moly disulfide, ultrathin sheet, under an in-plane biaxial strain of +3% | REBO (force field) | strain energy 30.87 meV/atom | avg. in-plane σ_2D (tension > 0) 5.374 N/m
lithium gallium ditelluride [R3m] | r2SCAN+rVV10 | mean density of states in a window of roughly ±0.2 eV centred on E_F 0.404 states/eV per atom | Fermi velocity averaged over the Fermi surface 6.111 10⁵ m/s